Computed values

With r2SCAN on r2SCAN+rVV10 geometries, we obtain for a surface Co atom (bonded to 9 Co, and to C and Al of the adsorbate; 0.1 Å above the adsorbate-free surface's top heavy atom) beside intact adsorbed AlMe2Cl on bare Co(0001) (coverage 1.19 per nm²) (remark: partly dissociated, with a bond stretched by over 18%; at best metastable, as a reacted form is lower) a Co Bader charge (ground state) of -0.22 e, an atoms-in-molecules (AIM) charge on Co with the core vacancy present and its charge counted of -0.22 e, a spin magnetic moment localised on the cobalt site in the ground state (GS) of 1.50 μ_B and a Co atomic spin moment (core-hole state) of 0.34 μ_B.
Calculations on interstitial Co in amorphous TiSi$_2$O$_6$ (charge +2, mean over cells) with r²SCAN (remark: a learned potential made the glass) yield a QTAIM charge of Co at the start of migration of 1.39 e, a total magnetization at the starting point of the migration path of 3 μ_B, a distance from Co to its nearest atom at the start of migration of 1.90 Å and an E$_{strain}$(IS) of the amorphous host, migration of 2.62 eV.